TaVO5 (space group I4mm), same cell size and shape as TaNbO5 | PBE+U (remark: doubtful: the gap is so narrow that the bands may be crossed or inverted) | calculated VBM–CBM gap 0.13 eV
Sr3HfSnO7 (space group I4mm), (001) in-plane biaxial strain of +0.75% | PBEsol | unit-cell edge length a 4.114 Å | unit-cell edge length c 20.55 Å | mass per unit volume 6.416 g/cm^3 | average nearest-neighbor distance ⟨dNN⟩ 2.168 Å | minimum first-shell distance around Sr 2.373 Å | distance from strontium to the furthest atom in its first coordination sphere 2.909 Å